First-principles data

TaPd2 (space group Immm), -1.5% biaxial strain parallel to (100) by WC -> density of states within about 0.2 eV of the Fermi level 0.585 states/eV per atom, mean Fermi velocity 4.907 10⁵ m/s
TaCu3 (space group I4/mmm), keeping the TaNi3 lattice by r2SCAN+rVV10 -> density of states within about 0.2 eV of the Fermi level 0.586 states/eV per atom, mean Fermi velocity 3.823 10⁵ m/s
Pt3Al (space group P-6m2) by HISS -> density of states within about 0.2 eV of the Fermi level 0.312 states/eV per atom
BaMg2Zn2 (space group I4/mmm) by HISS -> density of states within about 0.2 eV of the Fermi level 0.616 states/eV per atom
IrCoAl2 (space group Fm-3m), keeping the IrRhAl2 lattice by r2SCAN+rVV10 -> density of states within about 0.2 eV of the Fermi level 0.343 states/eV per atom, mean Fermi velocity 6.118 10⁵ m/s, spin polarisation near the Fermi level 37.24 %, largest spin moment on one atom 0.877 μB
Mg5PdAl (space group P4/mmm), keeping the Mg5PdIn lattice by revTPSS -> density of states within about 0.2 eV of the Fermi level 0.342 states/eV per atom
LaIrGa3 (space group I4mm) by SCAN -> density of states within about 0.2 eV of the Fermi level 0.532 states/eV per atom
Nb2Fe (space group P-3m1) by SCAN+rVV10 (remark: doubtful: a missing or small moment may come from starting with too little spin, or none) -> density of states within about 0.2 eV of the Fermi level 0.484 states/eV per atom